With mBEEF, we obtain for D03 Mg$_3$Pr (remark: doubtful) an electronic DOS in a window of about ±0.2 eV centered on the Fermi energy of 1.214 states/eV per atom, a mean carrier speed at the Fermi energy of 1.705 10⁵ m/s and a near-E$_F$ spin polarization of 74.40 %. Calculations on TiIr$_2$RhAl$_4$ (11$\bar{2}$0) (R$\bar{3}$m) (6.4 Å film) with r2SCAN (remark: not the ground state) yield an electronic DOS in a window of about ±0.2 eV centered on the Fermi energy of 0.448 states/eV per atom, a near-E$_F$ spin polarization of 23.51 % and a maximum local spin moment of 0.981 Bohr magnetons. With GAM, we obtain for MnPSe4 (C2/m) an electronic DOS in a window of about ±0.2 eV centered on the Fermi energy of 0.352 states/eV per atom, a near-E$_F$ spin polarization of 12.30 % and a maximum local spin moment of 3.272 Bohr magnetons. With r2SCAN, we obtain for LaIr (10$\bar{1}$0) (P6$_3$/mmc) (11.5 Å film) an electronic DOS in a window of about ±0.2 eV centered on the Fermi energy of 0.509 states/eV per atom. With rSCAN, we obtain for SnGe (Pmma) an electronic DOS in a window of about ±0.2 eV centered on the Fermi energy of 0.062 states/eV per atom. With WC, we obtain for NbW (010) (Cmmm) (11.3 Å film) an electronic DOS in a window of about ±0.2 eV centered on the Fermi energy of 0.828 states/eV per atom. With HSEsol, we obtain for HfZr$_4$C$_4$N (110) (I4/mmm) (7.0 Å film) an electronic DOS in a window of about ±0.2 eV centered on the Fermi energy of 0.154 states/eV per atom. Calculations on LaAu$_2$Ag$_2$ (100) (I4/mmm) (8.0 Å film) with r2SCAN (remark: doubtful) yield an electronic DOS in a window of about ±0.2 eV centered on the Fermi energy of 0.436 states/eV per atom. With HSE12s, we obtain for LaAg$_2$Al$_2$ (100) (I4/mmm) (9.0 Å film) an electronic DOS in a window of about ±0.2 eV centered on the Fermi energy of 0.606 states/eV per atom. Calculations on the (001) surface of RuO2 (C2/m) (10.8 Å film) with HSE06 yield an electronic DOS in a window of about ±0.2 eV centered on the Fermi energy of 0.291 states/eV per atom. With r2SCAN+SOC, we obtain for LaAuAgGe$_2$ (100) (I$\bar{4}$m2) (4.4 Å film) an electronic DOS in a window of about ±0.2 eV centered on the Fermi energy of 0.356 states/eV per atom. Calculations on AuAl (100) (P4/nmm) (10.6 Å film) with r2SCAN yield an electronic DOS in a window of about ±0.2 eV centered on the Fermi energy of 0.297 states/eV per atom. With r2SCAN+D3(BJ), we obtain for BaAgCuSb$_2$ (P4/nmm) an electronic DOS in a window of about ±0.2 eV centered on the Fermi energy of 0.355 states/eV per atom. With MS1, we obtain for Zr$_2$AuGe$_2$ (P4/mbm) an electronic DOS in a window of about ±0.2 eV centered on the Fermi energy of 0.369 states/eV per atom. With HSE06, we obtain for the (100) surface of MoPd7 (I4/mmm) (9.7 Å film) an electronic DOS in a window of about ±0.2 eV centered on the Fermi energy of 0.524 states/eV per atom. With HSE06, we obtain for Mn$_2$AlSi (100) (I4/mmm) (7.5 Å film) an electronic DOS in a window of about ±0.2 eV centered on the Fermi energy of 0.348 states/eV per atom, a near-E$_F$ spin polarization of -31.68 % and a maximum local spin moment of 3.935 Bohr magnetons. With PBEsol, we obtain for Ca$_4$Ga$_2$Al (0001) (R$\bar{3}$m) (16.7 Å film) an electronic DOS in a window of about ±0.2 eV centered on the Fermi energy of 0.564 states/eV per atom. With r2SCAN, we obtain for Hf$_5$Fe$_4$Zn (110) (P4/mmm) (4.4 Å film) an electronic DOS in a window of about ±0.2 eV centered on the Fermi energy of 0.992 states/eV per atom. With rMS-RPBEl, we obtain for Sr$_2$GeAsSb (010) (P$\bar{1}$) (14.0 Å film) an electronic DOS in a window of about ±0.2 eV centered on the Fermi energy of 0.115 states/eV per atom. With SG4, we obtain for the (0001) surface of Ag3InGa3 (P63/mmc) (9.5 Å film) (remark: doubtful) an electronic DOS in a window of about ±0.2 eV centered on the Fermi energy of 0.348 states/eV per atom. Calculations on the (11-20) surface of Au2In2SnBi (R3m) (9.3 Å film) with r2SCAN+SOC yield an electronic DOS in a window of about ±0.2 eV centered on the Fermi energy of 0.443 states/eV per atom. Calculations on Sc$_4$Ru$_3$Si (110) (P4/mmm) (6.9 Å film) with r2SCAN+SOC yield an electronic DOS in a window of about ±0.2 eV centered on the Fermi energy of 0.769 states/eV per atom. Calculations on the (110) surface of TaPdZn2 (P4/mmm) (10.1 Å film) with r2SCAN+SOC yield an electronic DOS in a window of about ±0.2 eV centered on the Fermi energy of 0.571 states/eV per atom. With HSE06, we obtain for ScRu$_4$Sn$_3$ (100) (I4/mmm) (4.5 Å film) an electronic DOS in a window of about ±0.2 eV centered on the Fermi energy of 0.646 states/eV per atom. Calculations on CoCu$_2$Al$_4$ (001) (C2/m) (8.0 Å film) with r2SCAN+rVV10 yield an electronic DOS in a window of about ±0.2 eV centered on the Fermi energy of 0.458 states/eV per atom. With r2SCAN, we obtain for NbCuTe$_2$ (001) (P2$_1$/m) (6.9 Å film) an electronic DOS in a window of about ±0.2 eV centered on the Fermi energy of 0.242 states/eV per atom. With PBEsol, we obtain for AgSn$_4$Se$_5$ (110) (I4/m) (19.6 Å film) an electronic DOS in a window of about ±0.2 eV centered on the Fermi energy of 0.355 states/eV per atom. Calculations on Mg$_3$PtPd$_2$ (101) (P4/mmm) (11.5 Å film) with r2SCAN+SOC yield an electronic DOS in a window of about ±0.2 eV centered on the Fermi energy of 0.299 states/eV per atom. Calculations on the (11-20) surface of CaY3 (P-6m2) (5.4 Å film) with PBEsol yield an electronic DOS in a window of about ±0.2 eV centered on the Fermi energy of 2.143 states/eV per atom. With HSE06, we obtain for MgScPtAu (110) (F$\bar{4}$3m) (9.2 Å film) an electronic DOS in a window of about ±0.2 eV centered on the Fermi energy of 0.532 states/eV per atom. With WC, we obtain for a slab cut parallel to the (101) plane of Ti$_2$Pd (about 12 Å thick, with Hf for the outermost Ti) an electronic DOS in a window of about ±0.2 eV centered on the Fermi energy of 0.887 states/eV per atom. Calculations on the (10-10) surface of MoCo5 (P-62m) (11.3 Å film) with HSEsol yield an electronic DOS in a window of about ±0.2 eV centered on the Fermi energy of 0.370 states/eV per atom, a near-E$_F$ spin polarization of 7.82 % and a maximum local spin moment of 2.084 Bohr magnetons.